Computed values

compound & space group & system & method & density of states within about 0.4 eV of the Fermi level [states/eV per atom] \\
\hline
ordered Ta$_{1.5}$Nb$_{0.5}$TiC$_3$ & C2, No. 5 & at 10 GPa & optB88-vdW & 0.308 \\